{"formula": "GaZnPdRh", "sg": "P4mm", "xc": "r2SCAN", "interband ε2 (0.5 eV)": 27, "interband ε2 (0.75 eV)": 32, "interband ε2 (1 eV)": 23, "interband ε2 (1.25 eV)": 17, "interband ε2 (1.5 eV)": 16, "interband ε2 (2 eV)": 12}
{"formula": "Pt4Zr3", "sg": "R-3", "xc": "r2SCAN", "interband ε2 (3 eV)": 16, "interband ε2 (5 eV)": 11}
{"formula": "Ga2RhNiY", "sg": "P4/nmm", "xc": "r2SCAN", "interband ε2 (0.5 eV)": 70, "interband ε2 (0.75 eV)": 44, "interband ε2 (1 eV)": 35, "interband ε2 (1.25 eV)": 25, "interband ε2 (1.5 eV)": 20, "interband ε2 (2 eV)": 17}
{"formula": "Pd2NiLa3", "sg": "P2_1/m", "xc": "r2SCAN", "interband ε2 (0.5 eV)": 78, "interband ε2 (0.75 eV)": 42, "interband ε2 (1 eV)": 25, "interband ε2 (1.25 eV)": 22, "interband ε2 (1.5 eV)": 23, "interband ε2 (2 eV)": 19}